{"formula": "K3Tl4InBr8", "sg": "R-3m", "xc": "r2SCAN+rVV10", "m_h* (ab plane) [m0]": 0.38, "hole effective mass along the c axis [m0]": 0.36}